Simulation summary

Sc2SnTe4 (C2/m), wavelength: 193 / HSE06 with independent particles / absorption coefficient α at λ = 193 nm from the HSE06 band structure: 108.67 per μm / electronic contribution to the relative permittivity from HSE06 bands at the independent-particle level: 11.14
Mg3NiO4 (R-3m), wavelength: 193 / HSE06 with independent particles / absorption coefficient α at λ = 193 nm from the HSE06 band structure: 15.17 per μm / electronic contribution to the relative permittivity from HSE06 bands at the independent-particle level: 3.14 / Abbe number from the HSE06 band structure: 51.5
Ca3SnSe4 (R-3m), wavelength: 193 / HSE06 with independent particles / absorption coefficient α at λ = 193 nm from the HSE06 band structure: 124.07 per μm / electronic contribution to the relative permittivity from HSE06 bands at the independent-particle level: 6.64